Within hybrid DFT (HSE06), scandium indium aluminum nitride (Sc3In2Al2N7) (R-3m, #166) (-1% biaxial strain in the (0001) plane) is found to have a strain along the (0001) plane normal of 0.399 %. Within PET-OMat-S (machine-learned potential), chalcopyrite AlCuSe2 (+1.5% uniaxial strain along [110]) is found to have a lowest ω_opt(Γ) (< 0 if imaginary) of 54.55 cm^-1. SnSrSeO6 (P312, #149) was studied in MVS, where its effective mass of electrons equals 0.52 m0. SnPt3S8 (C2/m) was studied in DFT (LDA), where its effective mass of electrons equals 0.39 m0. Within DFT (PBEsol), ordered Sn0.125Ge0.125Si0.75 (Pmm2, #25) (at 3 GPa) is found to have a lowest ω_opt(Γ) (< 0 if imaginary) of 63.33 cm^-1. ordered AlSe0.5S0.5 (R3m, #160) was studied in PET-MAD-S 1.6+D3(BJ) (machine-learned potential) (remark: without LO-TO splitting), where its highest optical phonon frequency at Γ equals 454 cm^-1. Within DFT (PBEsol), ordered Ba0.5Sr0.5Zn2 (P6/mmm, #191) is found to have an intrinsic resistivity at 300 K of 45 uOhm cm. B2NP (P-4m2, #115) (-2% biaxial strain in the (001) plane) was studied in DFT (r2SCAN), where its mean atomic volume equals 8 Å³/atom.